Computed values

When Pd2Pt3Ag4 (space group Fmm2, orthorhombic) is calculated with LAK (remark: doubtful: it includes the strain energy of another functional's geometry), the energy of mixing from Pd5Ag4 and Pt5Ag4 in the I4/mmm structure is 2.272 meV/atom.